Relaxed structures from a DFT study of Na on Zn's site at the perfect screw dislocation in ZnTe (F-43m)

They can include metastable forms and reference structures, such as a clean host or a free molecule. Learned potentials proposed many of the starting structures, and made any amorphous part.

The defect in the dipole's cell (NaTe288Zn287, charge -1), relaxed in r2SCAN:
576
Lattice="22.9788 -21.1906 2.1604 22.2197 21.1906 -2.162 0 0 17.2967" pbc="T T T"
Zn 32.448 11.056 -1.035
Te 14.893 10.085 -0.859
Te 29.926 10.236 -0.814
Zn 14.911 7.438 -0.742
Zn 17.393 10.969 -0.686
Te 17.388 13.612 -0.683
Zn 27.394 14.6 -0.675
Te 19.934 6.578 -0.553
Te 27.437 6.675 -0.586
Te 22.414 10.141 -0.598
Zn 24.906 11.05 -0.631
Te 24.9 13.7 -0.584
Zn 19.875 14.518 -0.571
Zn 22.423 7.492 -0.52
Zn 19.963 3.93 -0.359
Zn 27.45 4.028 -0.381
Te 19.854 17.163 -0.429
Zn 22.329 18.082 -0.389
Te 24.978 3.102 -0.296
Te 22.242 20.725 -0.109
Zn 36.352 0.335 -0.011
Te 22.636 -0.463 0.078
Zn 17.657 0.377 0.069
Zn 25.105 0.467 0.088
Te 15.211 -0.551 0.16
Te 30.031 -0.407 0.196
Te 6.109 3.158 0.335
Zn 22.715 -3.106 0.352
Te 27.756 -3.932 0.469
Zn 38.747 3.861 0.482
Zn 15.233 -3.169 0.561
Zn 30.281 -3.073 0.61
Zn 8.558 4.106 0.639
Te 36.268 2.964 0.741
Te 8.596 6.726 0.767
Te 32.822 -7.489 0.881
Zn 12.746 -6.664 0.959
Te 12.742 -4.032 0.968
Zn 33.725 7.508 0.986
Te 11.116 10.149 1.036
Zn 11.129 7.502 1.137
Te 33.716 10.163 1.084
Te 10.223 -7.483 1.24
Zn 35.346 -6.666 1.16
Te 35.344 -4.049 1.162
Te 31.187 6.769 1.322
Zn 13.633 10.988 1.269
Te 13.692 2.948 1.421
Zn 28.668 11.094 1.384
Zn 7.664 -3.08 1.538
Zn 31.15 4.157 1.456
Te 16.167 6.534 1.459
Te 18.655 10.092 1.492
Te 26.173 10.192 1.522
Te 28.67 13.744 1.459
Zn 16.122 14.497 1.466
Zn 37.823 -3.173 1.555
Zn 16.179 3.872 1.649
Zn 18.661 7.441 1.585
Zn 26.179 7.543 1.581
Zn 21.147 11.001 1.561
Te 21.141 13.65 1.588
Zn 23.629 14.56 1.595
Te 5.152 -3.937 1.655
Te 23.691 6.629 1.652
Te 23.603 17.209 1.746
Te 21.243 3.059 1.839
Te 28.716 3.141 1.775
Zn 23.721 3.982 1.846
Te 37.83 -0.566 1.961
Te 7.425 -0.41 1.961
Zn 40.256 0.372 2.044
Zn 2.475 0.473 2.064
Zn 13.823 0.319 2.221
Zn 21.372 0.423 2.203
Te 18.914 -0.509 2.255
Te 26.376 -0.412 2.278
Te 21.615 -18.132 2.448
Zn 24.083 -17.203 2.44
Zn 28.862 0.513 2.379
Zn 9.688 0.698 2.441
Te 23.984 -3.977 2.535
Zn 18.972 -3.15 2.543
Zn 4.839 4.045 2.511
Te 24.062 -14.559 2.628
Zn 26.472 -3.056 2.591
Te 40.071 2.999 2.576
Zn 19.028 -13.751 2.701
Zn 26.545 -13.64 2.694
Zn 21.521 -10.187 2.721
Te 21.519 -7.538 2.696
Zn 24.009 -6.624 2.686
Te 16.495 -4.059 2.715
Te 16.541 -14.658 2.83
Te 19.031 -11.097 2.794
Te 26.548 -10.997 2.754
Te 29.047 -7.449 2.819
Zn 16.506 -6.698 2.823
Te 31.58 -3.912 2.827
Te 9.87 3.258 2.831
Zn 29.043 -10.089 2.89
Zn 14.012 -10.201 3.02
Zn 31.557 -6.549 2.989
Te 34.109 -0.44 3.001
Zn 34.925 3.978 3.032
Te 14.006 -7.558 3.086
Te 35.004 6.628 3.092
Zn 11.503 -3.085 3.162
Zn 34.127 -2.974 3.258
Zn 32.45 11.056 3.293
Te 36.604 -7.565 3.364
Te 11.644 -0.494 3.441
Te 12.395 6.584 3.356
Zn 8.963 -6.575 3.451
Te 32.446 3.207 3.466
Zn 12.444 3.933 3.469
Zn 29.93 7.585 3.531
Te 14.894 10.086 3.462
Te 29.931 10.229 3.523
Te 8.973 -3.915 3.627
Zn 14.911 7.439 3.58
Zn 17.393 10.97 3.636
Te 17.387 13.614 3.638
Te 39.085 -4.059 3.74
Te 27.442 6.678 3.738
Te 22.415 10.141 3.726
Zn 24.907 11.05 3.694
Te 24.9 13.7 3.741
Zn 27.395 14.6 3.651
Te 19.935 6.579 3.771
Zn 22.424 7.492 3.803
Zn 19.875 14.519 3.752
Zn 41.559 -3.151 3.904
Zn 3.867 -3.071 3.859
Te 17.485 3.003 3.875
Zn 27.465 4.03 3.923
Te 19.853 17.164 3.891
Zn 22.329 18.081 3.933
Te 24.986 3.106 4.028
Zn 19.963 3.93 3.964
Zn 36.318 0.214 4.144
Te 41.509 -0.51 4.191
Te 3.733 -0.425 4.187
Zn 43.959 0.423 4.246
Zn 6.169 0.543 4.18
Te 22.242 20.725 4.215
Te 22.623 -0.465 4.395
Zn 17.659 0.377 4.393
Zn 25.086 0.466 4.382
Te 15.212 -0.551 4.484
Te 30.174 -0.366 4.512
Te 25.355 -18.082 4.577
Zn 20.32 -17.262 4.647
Te 20.235 -4.024 4.717
Zn 22.716 -3.107 4.673
Te 6.108 3.158 4.659
Te 20.306 -14.612 4.838
Zn 22.789 -13.696 4.802
Te 27.743 -3.943 4.785
Zn 38.734 3.866 4.8
Te 27.814 -14.508 4.857
Te 22.787 -11.049 4.879
Zn 25.277 -10.136 4.907
Te 25.274 -7.491 4.863
Zn 20.258 -6.669 4.856
Zn 27.77 -6.583 4.949
Zn 15.234 -3.168 4.886
Zn 30.222 -2.972 4.857
Zn 15.29 -13.736 5.029
Zn 17.774 -10.215 4.974
Te 17.769 -7.57 4.974
Te 36.255 2.937 5.016
Zn 8.558 4.105 4.963
Zn 30.3 -13.6 5.064
Te 15.277 -11.087 5.149
Te 30.31 -10.965 5.077
Te 8.596 6.726 5.091
Te 32.822 -7.482 5.2
Zn 32.829 -10.126 5.312
Zn 12.747 -6.663 5.285
Te 12.743 -4.032 5.293
Na 32.875 0.86 5.307
Zn 33.725 7.504 5.3
Te 11.117 10.149 5.358
Te 33.714 10.157 5.414
Zn 35.342 -6.645 5.485
Te 35.336 -4.018 5.472
Zn 11.129 7.502 5.46
Te 10.224 -7.482 5.567
Zn 31.206 4.074 5.631
Zn 13.634 10.988 5.589
Te 13.692 2.948 5.745
Te 31.202 6.714 5.661
Zn 28.668 11.094 5.71
Te 16.167 6.534 5.782
Te 18.655 10.092 5.815
Te 26.173 10.192 5.847
Te 28.67 13.744 5.785
Zn 16.121 14.495 5.787
Zn 37.815 -3.155 5.899
Zn 7.664 -3.081 5.862
Zn 18.661 7.441 5.908
Zn 26.18 7.542 5.9
Zn 21.147 11.001 5.884
Te 21.141 13.65 5.911
Zn 23.629 14.56 5.918
Te 5.152 -3.937 5.979
Zn 16.179 3.872 5.973
Te 23.691 6.63 5.976
Te 28.736 3.143 6.085
Te 23.603 17.209 6.07
Te 21.242 3.058 6.163
Zn 23.719 3.982 6.162
Te 37.775 -0.527 6.255
Te 7.425 -0.41 6.285
Zn 40.228 0.379 6.368
Zn 2.475 0.473 6.388
Zn 13.822 0.318 6.545
Zn 21.372 0.423 6.526
Zn 28.765 0.481 6.481
Te 18.914 -0.51 6.58
Te 26.313 -0.429 6.595
Te 21.614 -18.132 6.769
Zn 24.083 -17.203 6.763
Zn 9.688 0.698 6.765
Zn 4.838 4.044 6.835
Te 23.978 -3.984 6.862
Zn 18.972 -3.151 6.867
Zn 26.467 -3.07 6.901
Te 40.07 3.007 6.891
Te 24.062 -14.56 6.952
Zn 19.026 -13.752 7.025
Zn 26.545 -13.641 7.018
Zn 21.519 -10.19 7.046
Te 21.516 -7.541 7.021
Zn 24.006 -6.63 7.01
Te 16.495 -4.061 7.04
Te 19.029 -11.099 7.119
Te 26.547 -10.998 7.078
Te 29.045 -7.451 7.142
Zn 16.505 -6.7 7.148
Te 31.546 -3.92 7.126
Te 16.536 -14.657 7.15
Zn 29.043 -10.092 7.214
Te 9.869 3.258 7.156
Zn 14.011 -10.204 7.345
Zn 31.557 -6.566 7.312
Zn 35.053 3.92 7.276
Te 14.005 -7.561 7.412
Te 34.986 6.578 7.411
Zn 11.503 -3.086 7.487
Zn 34.078 -3.194 7.632
Te 34.261 -0.585 7.6
Zn 32.448 11.052 7.618
Te 36.603 -7.564 7.684
Te 12.395 6.583 7.68
Zn 8.963 -6.576 7.777
Te 11.643 -0.494 7.766
Zn 12.444 3.932 7.793
Zn 29.93 7.572 7.839
Te 14.893 10.085 7.785
Te 29.931 10.216 7.845
Te 32.465 3.21 7.872
Zn 14.911 7.438 7.903
Te 8.973 -3.916 7.951
Te 22.414 10.141 8.05
Zn 17.393 10.969 7.959
Zn 24.906 11.049 8.017
Te 17.387 13.614 7.959
Zn 27.394 14.599 7.976
Te 39.093 -4.058 8.057
Te 19.934 6.578 8.094
Te 27.441 6.674 8.062
Zn 22.423 7.492 8.125
Te 24.9 13.7 8.065
Zn 19.875 14.519 8.075
Zn 3.867 -3.072 8.182
Zn 41.566 -3.147 8.226
Te 17.485 3.002 8.199
Zn 27.463 4.027 8.218
Te 19.855 17.165 8.214
Te 24.986 3.108 8.349
Zn 19.963 3.93 8.287
Zn 22.331 18.083 8.256
Te 41.5 -0.506 8.507
Te 3.733 -0.425 8.511
Zn 6.168 0.543 8.504
Zn 32.295 0.672 8.534
Te 22.238 20.726 8.534
Zn 36.519 0.335 8.559
Zn 43.954 0.424 8.564
Te 22.617 -0.466 8.724
Zn 17.658 0.376 8.717
Zn 25.075 0.473 8.714
Te 15.212 -0.553 8.809
Te 29.998 -0.422 8.814
Te 25.354 -18.083 8.901
Zn 20.325 -17.26 8.967
Te 20.232 -4.028 9.042
Zn 22.713 -3.109 8.998
Te 6.108 3.157 8.983
Zn 22.791 -13.695 9.126
Te 27.753 -3.936 9.111
Zn 38.775 3.874 9.123
Te 20.307 -14.611 9.162
Te 27.813 -14.509 9.181
Te 22.789 -11.048 9.204
Zn 25.28 -10.135 9.231
Te 25.277 -7.489 9.187
Zn 20.253 -6.673 9.18
Zn 15.233 -3.17 9.211
Zn 30.276 -3.075 9.234
Zn 17.766 -10.225 9.298
Te 17.765 -7.579 9.299
Zn 27.774 -6.583 9.274
Te 36.294 2.951 9.344
Zn 8.557 4.104 9.288
Zn 15.278 -13.76 9.351
Zn 30.299 -13.604 9.388
Te 30.308 -10.969 9.402
Te 8.595 6.724 9.416
Te 15.268 -11.106 9.473
Te 32.823 -7.491 9.526
Zn 32.827 -10.136 9.637
Zn 12.745 -6.667 9.61
Te 12.742 -4.034 9.617
Zn 33.73 7.485 9.628
Te 11.117 10.145 9.684
Te 33.712 10.14 9.735
Zn 35.352 -6.692 9.828
Te 35.351 -4.069 9.833
Zn 11.128 7.498 9.786
Te 10.223 -7.487 9.893
Zn 13.637 10.973 9.92
Te 31.199 6.701 9.978
Zn 28.668 11.088 10.031
Te 13.691 2.947 10.069
Zn 31.153 4.072 10.085
Te 16.166 6.532 10.105
Te 18.654 10.091 10.137
Te 28.669 13.739 10.108
Zn 16.129 14.485 10.115
Zn 37.835 -3.175 10.217
Zn 7.664 -3.082 10.186
Zn 18.66 7.44 10.231
Zn 26.177 7.539 10.225
Te 26.172 10.189 10.171
Zn 21.145 11.001 10.207
Te 21.14 13.65 10.234
Zn 23.628 14.56 10.241
Te 5.152 -3.937 10.303
Zn 16.178 3.871 10.297
Te 23.689 6.63 10.301
Te 28.703 3.142 10.418
Te 23.604 17.21 10.392
Te 21.243 3.058 10.487
Zn 23.72 3.983 10.487
Te 37.825 -0.562 10.644
Te 7.426 -0.411 10.608
Zn 40.261 0.372 10.711
Zn 2.472 0.474 10.709
Te 18.912 -0.511 10.906
Te 26.323 -0.429 10.919
Zn 13.823 0.317 10.87
Zn 21.368 0.422 10.856
Zn 28.766 0.525 10.924
Te 21.612 -18.131 11.092
Zn 24.082 -17.203 11.087
Zn 9.689 0.696 11.088
Te 23.981 -3.982 11.186
Zn 18.97 -3.153 11.192
Zn 26.472 -3.074 11.232
Te 40.08 3.001 11.223
Zn 4.838 4.045 11.159
Te 24.062 -14.559 11.276
Zn 19.032 -13.749 11.349
Zn 26.545 -13.64 11.342
Te 21.517 -7.54 11.345
Zn 24.008 -6.629 11.334
Te 19.03 -11.098 11.443
Te 26.549 -10.996 11.403
Zn 21.52 -10.188 11.37
Te 16.493 -4.065 11.364
Te 16.541 -14.653 11.476
Zn 29.044 -10.091 11.539
Te 29.049 -7.447 11.468
Zn 16.503 -6.704 11.472
Te 31.574 -3.921 11.475
Te 9.87 3.256 11.48
Zn 31.565 -6.575 11.643
Zn 35.04 3.913 11.63
Zn 14.008 -10.213 11.668
Te 14.003 -7.568 11.736
Te 34.256 -0.51 11.721
Te 34.992 6.573 11.738
Zn 11.502 -3.088 11.811
Zn 32.448 11.045 11.94
Te 36.612 -7.581 12.022
Zn 34.105 -3.104 11.954
Te 12.395 6.581 12.005
Zn 8.961 -6.577 12.101
Te 11.644 -0.496 12.09
Zn 12.444 3.93 12.117
Te 14.897 10.077 12.113
Te 32.465 3.238 12.226
Zn 14.913 7.431 12.23
Zn 29.93 7.563 12.171
Te 29.931 10.209 12.165
Te 8.972 -3.918 12.276
Zn 17.396 10.964 12.285
Zn 24.903 11.049 12.341
Te 17.392 13.607 12.287
Zn 27.391 14.602 12.296
Te 39.098 -4.07 12.387
Te 19.932 6.578 12.419
Te 27.438 6.673 12.387
Te 22.412 10.141 12.374
Te 24.898 13.7 12.388
Zn 19.878 14.516 12.4
Zn 3.867 -3.07 12.505
Te 17.485 3.002 12.524
Zn 22.421 7.492 12.451
Te 19.859 17.16 12.54
Zn 41.569 -3.153 12.553
Zn 19.962 3.93 12.612
Zn 27.451 4.03 12.576
Zn 22.334 18.081 12.581
Zn 32.287 0.682 12.691
Te 24.98 3.104 12.677
Te 41.518 -0.513 12.846
Te 3.733 -0.423 12.831
Zn 6.169 0.544 12.826
Zn 36.431 0.317 12.925
Zn 43.966 0.424 12.894
Te 22.251 20.724 12.86
Te 22.623 -0.466 13.049
Zn 17.658 0.376 13.044
Zn 25.083 0.469 13.048
Te 15.212 -0.553 13.134
Te 30.018 -0.415 13.15
Te 25.353 -18.082 13.225
Zn 20.331 -17.26 13.295
Zn 22.715 -3.109 13.325
Te 6.108 3.158 13.307
Te 20.234 -4.027 13.366
Te 27.752 -3.936 13.439
Te 20.308 -14.611 13.486
Te 27.813 -14.508 13.506
Zn 22.792 -13.695 13.451
Te 22.789 -11.047 13.528
Te 25.278 -7.488 13.512
Zn 20.254 -6.673 13.505
Zn 15.232 -3.171 13.535
Zn 38.769 3.868 13.453
Zn 17.767 -10.225 13.623
Zn 25.28 -10.134 13.556
Te 17.765 -7.579 13.623
Zn 27.776 -6.585 13.602
Zn 30.271 -3.082 13.568
Zn 8.557 4.104 13.611
Zn 15.283 -13.759 13.68
Zn 30.299 -13.602 13.713
Te 30.309 -10.967 13.726
Te 36.286 2.949 13.687
Te 8.596 6.725 13.739
Te 15.268 -11.106 13.798
Te 32.825 -7.489 13.854
Zn 12.744 -6.67 13.933
Te 12.742 -4.037 13.941
Zn 32.829 -10.135 13.963
Zn 33.727 7.487 13.959
Te 11.117 10.145 14.009
Zn 35.349 -6.67 14.145
Te 35.348 -4.043 14.145
Zn 11.129 7.499 14.109
Te 33.713 10.142 14.059
Te 10.222 -7.492 14.215
Zn 13.636 10.978 14.24
Te 31.196 6.709 14.311
Zn 28.664 11.097 14.346
Te 13.692 2.947 14.394
Zn 31.166 4.077 14.438
Te 16.167 6.532 14.433
Te 28.667 13.745 14.427
Zn 16.128 14.486 14.437
Zn 37.836 -3.164 14.54
Zn 7.662 -3.08 14.51
Te 18.655 10.091 14.466
Te 26.171 10.19 14.493
Zn 21.146 11 14.534
Te 5.15 -3.935 14.626
Zn 16.179 3.871 14.622
Te 23.687 6.629 14.624
Zn 18.661 7.44 14.558
Zn 26.175 7.54 14.553
Te 21.141 13.649 14.561
Zn 23.628 14.56 14.567
Te 23.603 17.209 14.72
Te 21.241 3.057 14.811
Te 28.709 3.147 14.754
Zn 23.716 3.982 14.817
Te 7.424 -0.409 14.933
Te 37.806 -0.561 14.976
Zn 40.242 0.369 15.03
Zn 2.481 0.474 15.034
Te 18.917 -0.51 15.231
Te 26.342 -0.424 15.246
Zn 13.822 0.318 15.194
Zn 21.376 0.422 15.184
Zn 28.79 0.533 15.278
Te 21.616 -18.132 15.42
Zn 24.085 -17.202 15.413
Zn 9.687 0.698 15.413
Te 23.984 -3.979 15.51
Zn 18.971 -3.152 15.516
Zn 4.839 4.045 15.484
Te 24.063 -14.558 15.6
Zn 26.476 -3.07 15.567
Te 40.076 2.998 15.551
Zn 19.031 -13.75 15.675
Zn 26.546 -13.639 15.666
Te 26.549 -10.995 15.727
Zn 21.52 -10.187 15.695
Te 21.518 -7.539 15.669
Zn 24.009 -6.626 15.66
Te 16.494 -4.063 15.688
Te 16.541 -14.657 15.803
Te 19.03 -11.098 15.767
Te 29.05 -7.444 15.794
Zn 16.503 -6.702 15.797
Te 31.577 -3.913 15.801
Te 9.869 3.257 15.804
Zn 29.045 -10.088 15.864
Zn 14.009 -10.211 15.994
Zn 31.566 -6.565 15.969
Te 34.236 -0.487 15.991
Zn 35.022 3.918 15.979
Te 14.003 -7.566 16.06
Zn 11.502 -3.086 16.134
Te 34.991 6.581 16.067
Te 36.61 -7.577 16.337
Zn 34.114 -3.078 16.279
Te 12.395 6.583 16.329
Zn 8.961 -6.576 16.422
Te 11.642 -0.495 16.413
Zn 12.444 3.932 16.442
Zn 29.916 7.598 16.486
Te 8.972 -3.916 16.598
Te 32.462 3.243 16.571
Te 39.101 -4.071 16.706
Zn 3.866 -3.071 16.831
Te 17.485 3.003 16.848
Zn 41.57 -3.153 16.875
Zn 32.322 0.682 17.113
Te 41.525 -0.512 17.157
Te 3.734 -0.424 17.16
Zn 43.971 0.424 17.212
Zn 6.169 0.544 17.153
Te 25.355 -18.082 17.55
Zn 20.326 -17.262 17.62
Te 20.235 -4.026 17.689
Te 20.308 -14.613 17.811
Te 27.813 -14.508 17.83
Zn 22.791 -13.695 17.775
Te 25.278 -7.487 17.836
Zn 20.255 -6.671 17.829
Te 22.79 -11.047 17.852
Zn 17.768 -10.223 17.947
Zn 25.28 -10.133 17.88
Te 17.766 -7.576 17.947
Zn 27.774 -6.578 17.927
Zn 15.281 -13.757 18.008
Zn 30.299 -13.603 18.036
Te 30.308 -10.968 18.05
Te 15.269 -11.103 18.123
Zn 32.827 -10.132 18.286
